r2SCAN ΔSCF gives an O atom (neighbours Zn at 1.83 Å (which has 3 O), Ga at 1.88 Å (4 O), In at 2.08 Å (4 O); 3.21 Å from the defect) at an O vacancy (charge +2; the missing O was bonded to 2 In and 1 Zn; nearest metals Zn at 2.4 Å, Zn at 2.8 Å, In at 2.9 Å, Ga at 3.9 Å and Zn at 4.0 Å) in InGaZnO$_{4}$ in a low-density amorphous state at 4.75 g/cm³ (remark: not checked against measurements; a learned potential made the glass; includes a lasting rearrangement of the glass; without the cell's charged background, about 0.2 eV higher per unit of positive charge) an O 1s BE shift vs. mean O BE of the defect-free film of 0.52 eV.